Task: estimate the r²SCAN-D4/SMD//B3LYP-D4 with no outer waters result for the aqueous conversion of [Y(H2PO4)2(H2O)6]⁺ (square antiprismatic, singlet, ligand bound by 2 phosphoryl O, protonated at phosphoryl O ×4) to [Y(H2PO4)2(H2O)5]⁺ (dodecahedral, singlet, ligand bound by 2 phosphoryl O and 1 phosphoryl OH, protonated at coordinated phosphoryl O and phosphoryl O ×3) (balanced by liquid water; ligand, in any protonation state: phosphate) (remark: not checked against measurements).
Answer: standard free energy change ΔG° at 25 °C 17.1 kJ/mol

Q: What does HSE06 give for the complex formed by a C-for-O substitution and a K interstitial in alpha-quartz silicon dioxide (net spin moment: 2 μB for charge +1, 1 μB for charge 0, metastable defect configuration for charge 0) (remark: such values missed their lab check)?
A: The Franck–Condon relaxation energy in charge state +1 after a vertical transition from charge state 0 is 1.26 eV, the Huang–Rhys factor on the q = +1 potential energy surface, starting from the q = 0 structure is 32, the ħΩ (charge +1, +1/0 configuration coordinate) is 32 meV, the Franck–Condon relaxation energy in charge state 0 after a vertical transition from charge state +1 is 1.21 eV, the Huang–Rhys factor on the q = 0 potential energy surface, starting from the q = +1 structure is 30 and the ħΩ (charge 0, +1/0 configuration coordinate) is 33 meV.

Q: What does r²SCAN molecular dynamics give for the recoil ejection of F from the surface of fluorinated wurtzite ZnO(0001), with 5.6 bridging F per nm² (fluorine at a depth of 0.01 Å from the slab's highest atom, attached through 3 F–Zn bonds, recoiling perpendicularly outward, 0 K, 1.08 nm² cell) (remark: not checked against measurements; the fragment may still share charge with the slab where its flight was stopped; not converged with the k-mesh; from the kinematics of one elastic head-on hit from behind, so not a sputtering threshold)?
A: The minimum He ion energy needed to transfer the threshold recoil energy is 9.38 eV, the minimum Ne ion energy needed to transfer the threshold recoil energy is 5.40 eV, the minimum Ar ion energy needed to transfer the threshold recoil energy is 6.17 eV, the minimum Kr ion energy needed to transfer the threshold recoil energy is 8.95 eV, the minimum Xe ion energy needed to transfer the threshold recoil energy is 12.2 eV and the min. e-beam energy for threshold recoil is 44.7 keV.

Task: estimate the PBEsol ΔSCF on r²SCAN+rVV10 geometries result for a C atom (bonded to H, 2 C and Hf; one of 5 alike) of intact adsorbed HfCp(NMe2)3 on bare monoclinic-phase HfO<sub>2</sub> (001) substrate (surface coverage 0.95 nm⁻²) (remark: its lab check passed, but had no case like this; the surface is metastable, as it has a lower form; partly dissociated, with a bond stretched by over 18%; a bond of the surface opens).
Answer: C 1s BE (vs. E<sub>vac</sub> of the adsorbate-free surface, one-point calibration to experiment) 289.70 eV

Task: estimate the B3LYP-D4/C-PCM with no outer waters result for V(H<sub>2</sub>PO<sub>4</sub>)(OH)(H<sub>2</sub>O)<sub>4</sub>⁺ (aq) (octahedral, triplet, ligand bound by 1 phosphoryl O, protonated at phosphoryl O ×2; ligand, in any protonation state: phosphate).
Answer: highest vibrational wavenumber in the harmonic approximation 3812 1/cm

Task: estimate the r2SCAN result for a Sc-for-Sn substitution in rutile stannic oxide (P4<sub>2</sub>/mnm) (N↑ − N↓ equivalent to 1 μB at q = 0 and 0 μB at q = -1) (remark: depends on the cell's size; such values missed their lab check).
Answer: Franck–Condon relaxation energy in charge state 0 after a vertical transition from charge state -1 0.29 eV, Huang–Rhys factor on the q = 0 potential energy surface, starting from the q = -1 structure 4.0, ħΩ (charge 0, 0/-1 configuration coordinate) 27 meV, Franck–Condon relaxation energy in charge state -1 after a vertical transition from charge state 0 0.30 eV, Huang–Rhys factor on the q = -1 potential energy surface, starting from the q = 0 structure 4.1 and ħΩ (charge -1, 0/-1 configuration coordinate) 35 meV

Q: What does PBEsol give for Pca2₁ HfO<sub>2</sub> with Al on 6.25% and Nb on 6.25% of the cation sites ((001) film with ε<sub>xx</sub> = ε<sub>yy</sub> = 0% in the film plane, one Hf<sub>28</sub>Al<sub>2</sub>Nb<sub>2</sub>O<sub>64</sub> SQS supercell, homogeneous reversal via space group Pbcm, O atoms traversing the cation planes) (remark: not checked against measurements)?
A: The energy barrier for polarization reversal is 159.7 meV per formula unit, the ΔE(reversed − initial), same dopant site occupancy is 3.4 meV per formula unit and the P<sub>sp</sub> (half the switching charge along c) is 73.2 μC cm⁻².

Q: What does HSE06 (relaxed in HSE06) + transition-state theory with r²SCAN prefactors give for interstitial H in amorphous In-Ga-Zn-O with an In:Ga:Zn atomic ratio of 4:2:3 (S5 (168-atom structural model)) (remark: a learned potential made the glass; the activation energy is too high, to judge by measurements)?
A: The log10 diffusion coefficient (cm²/s) of the defect with charge +1 at T = 100 °C is -19.8.